First-principles data

At the r2SCAN+rVV10 level, the (102) facet of gadolinium bismuth oxide (Gd2BiO2) [I4/mmm] shows a vacuum work function of 3.7 eV. According to r2SCAN+rVV10, the (31-1) facet of niobium chromium carbide (Nb2Cr2C3) [C2/m] has a vacuum work function of 4.2 eV. According to DFT (PBEsol), the (0001) facet of Hf6CN2 [P-31m] has a vacuum work function of 4.7 eV. According to r2SCAN+rVV10, the (01-15) facet of scandium titanium nitride (ScTi2N2) [R-3m] has a vacuum work function of 3.5 eV. At the r2SCAN+rVV10 level, the (105) facet of yttrium indium telluride (Y5InTe4) [Immm] shows a vacuum work function of 3.4 eV. At the DFT (r2SCAN) level, the (100) facet of lithium titanium nitride (LiTi4N4) [I4/m] shows a vacuum work function of 3.0 eV. At the DFT (r2SCAN) level, the (0001) facet of intermetallic LiTi3Rh4 [R-3m] shows a vacuum work function of 3.5 eV. At the DFT (PBEsol) level, the (20-21) facet of NiAs-type IrSb shows a vacuum work function of 4.6 eV. At the DFT (r2SCAN) level, the (110) facet of intermetallic Li2CuSn [Fm-3m] shows a vacuum work function of 3.5 eV. At the DFT (r2SCAN) level, the (20-1) surface of Co5Ir2 [C2/m] shows a vacuum work function of 4.4 eV. At the DFT (r2SCAN) level, the (11-20) facet of chromium molybdenum nitride (CrMo17N36) [R3m] (without spin polarization) shows a vacuum work function of 3.3 eV. At the DFT (r2SCAN) level, the (001) facet of tungsten germanide (W5Ge3) [I4/mcm] shows a vacuum work function of 4.5 eV. According to DFT (r2SCAN), the (312) facet of intermetallic V6FeAl [Pm-3] has a vacuum work function of 3.9 eV. At the r2SCAN+rVV10 level, the (001) facet of zirconium bismuth telluride (Zr3BiTe) [P2_1/m] shows a vacuum work function of 3.7 eV. At the DFT (r2SCAN) level, the (130) facet of thorium niobium nitride (ThNb2N4) [Cmcm] shows a vacuum work function of 2.1 eV. According to DFT (r2SCAN), the (11-26) facet of niobium nitride (Nb3N2) [R-3c] has a vacuum work function of 3.5 eV. At the DFT (r2SCAN) level, the (100) facet of thorium magnesium germanide (Th2MgGe2) [P4/mbm] shows a vacuum work function of 3.6 eV. At the DFT (r2SCAN) level, the (10-11) facet of lutetium nickel silicide (Lu2Ni3Si) [P6_3/mmc] (without spin polarization) shows a vacuum work function of 3.2 eV. At the DFT (r2SCAN) level, the (110) facet of intermetallic Al12Pb [I4/mmm] shows a vacuum work function of 4.0 eV. According to DFT (r2SCAN), the (201) facet of intermetallic Mn3Ga4 [C2/m] has a vacuum work function of 4.3 eV. According to DFT (r2SCAN), the (301) facet of intermetallic Ba3Sn2 [P4/mbm] has a vacuum work function of 2.6 eV. At the DFT (r2SCAN) level, the (110) facet of intermetallic TiTaTc2 [Fm-3m] shows a vacuum work function of 4.5 eV. At the r2SCAN+rVV10 level, the (100) facet of lithium hafnium nitride (LiHf4N5) [I4/m] shows a vacuum work function of 2.0 eV. At the DFT (r2SCAN) level, the (010) surface of Ca2In [Pnma] shows a vacuum work function of 3.2 eV. According to DFT (r2SCAN), the (10-10) surface of TiMnAs2 [P-3m1] has a vacuum work function of 5.0 eV. According to r2SCAN+rVV10, the (100) facet of mercury antimonide (HgSb2) [I4_122] has a vacuum work function of 4.5 eV. According to r2SCAN+rVV10, the (311) facet of intermetallic TiMoTc2 [Fm-3m] has a vacuum work function of 3.9 eV. At the DFT (r2SCAN) level, the (110) facet of intermetallic LuScRu2 [Fm-3m] shows a vacuum work function of 4.0 eV. According to DFT (r2SCAN), the (114) surface of Ca3Pd4As4 [Immm] has a vacuum work function of 4.0 eV. According to DFT (LDA), the (210) facet of AuCu3-type Pt3Nd has a vacuum work function of 4.2 eV. At the DFT (r2SCAN) level, the (210) surface of TaNb6Sb [Pm-3] shows a vacuum work function of 3.8 eV. At the DFT (r2SCAN) level, the (0001) facet of tin phosphide (Sn4P3) [R-3m] shows a vacuum work function of 4.6 eV.